First-principles data

We ran r2SCAN+rVV10 on BaRh4Sb12 in Im-3 and found that its mean atomic volume is 24.2 Å³/atom.